{"formula": "Rh-Ir compound Rh3Ir", "sg": "I4/mmm, no. 139", "xc": "PBEsol", "volume [Å³ per atom]": 13.6}